Calculated properties

Task: estimate the r2SCAN+rVV10 result for Fe$_{3}$Pt$_{3}$Sb$_{2}$As in P$\bar{6}$, no. 174.
Answer: net magnetic moment 0.94 μB per atom